When Li2SrTiO4 (space group I-42m) is calculated with DD-r²SCANH with spin-orbit coupling, the calculated band gap is 7.96 eV.
We ran r²SCAN on MgIrH2 (space group P4/mmm) and found that its volume is 9.3 Å³ per atom.